Computed values

Compound & Symmetry & System & Theory & Remark & Mean density of states in a window of roughly ±0.4 eV centred on E$_{F}$ [states/eV per atom] \\
\hline
Mg$_{3}$Au$_{2}$Zn$_{4}$ & C2/m, #12 & Li-for-Zn substitution (next to 2 Au, 6 Mg and 2 Zn), 1 in 16 & r2SCAN+SOC & - & 0.287 \\
Y$_{2}$Au$_{3}$Zn$_{4}$Al & C222, #21 & Cu-for-Au substitution (8-fold site), 1 in 9 & DFT (PBEsol) & - & 0.461 \\
Pd$_{3}$Au$_{2}$Al & Cmmm, #65 & - & r2SCAN-L & - & 0.287 \\
Sr$_{2}$NiH$_{5}$ & I4mm, #107 & neutral Sr vacancy, 32-atom cell & r2SCAN meta-GGA & doubtful: a missing or small moment may come from starting with too little spin, or none & 0.194 \\